free-standing (001) slab of polar orthorhombic (Pca21) HfO2 with 2 cation layers, polar axis c, with 2 H2O taken up on each face per 26 Å² cell, faces named by its polarization as cut by r2SCAN+rVV10 (remark: not checked against measurements; the film left that phase as it relaxed, and what it became depends on the search) => mean cation–anion bond length in cation layer 1 (numbered from the positively polarized face) 2.120 angstrom, mean cation–anion bond length in cation layer 2 (numbered from the positively polarized face) 2.120 angstrom
free-standing (111) slab of polar orthorhombic (Pca21) ZrO2 with 5 cation layers, polar axis c, with 4 H2O taken up on each face per 46 Å² cell by r2SCAN+rVV10 (remark: not checked against measurements) => mean cation–anion bond length in cation layer 1 (numbered from the positively polarized face) 2.133 angstrom, mean cation–anion bond length in cation layer 2 (numbered from the positively polarized face) 2.136 angstrom, mean cation–anion bond length in cation layer 3 (numbered from the positively polarized face) 2.137 angstrom, mean cation–anion bond length in cation layer 4 (numbered from the positively polarized face) 2.139 angstrom, mean cation–anion bond length in cation layer 5 (numbered from the positively polarized face) 2.144 angstrom
unsupported 5-cation-layer Hf0.5Zr0.5O2 (110) slab cleaved from the monoclinic P21/c phase, Hf and Zr in alternate planes, bare by r2SCAN+rVV10 (remark: not checked against measurements) => average nearest-neighbour bond length in cation plane 1 starting from the higher-vacuum-level face 2.040 angstrom, average nearest-neighbour bond length in cation plane 2 starting from the higher-vacuum-level face 2.146 angstrom, average nearest-neighbour bond length in cation plane 3 starting from the higher-vacuum-level face 2.127 angstrom, average nearest-neighbour bond length in cation plane 4 starting from the higher-vacuum-level face 2.131 angstrom, average nearest-neighbour bond length in cation plane 5 starting from the higher-vacuum-level face 2.072 angstrom